Calculated properties

At the DFT-r2SCAN level, ordered LiIn0.5Al0.5Te2 (I-4) shows an E_f of -0.82 eV/atom.
According to BEEF-vdW, the Hf-Nb-Ru compound HfNb2Ru3 (P4/mmm) has an E_f of -0.39 eV/atom.